Calculations on Ti4NbMo5 (P4/mmm, tetragonal) with DFT-PBEsol yield a volume of 15 Å³ per atom. With DFT-r2SCAN, we obtain for Ti3Si (Cmcm, orthorhombic) a volume of 15 Å³ per atom.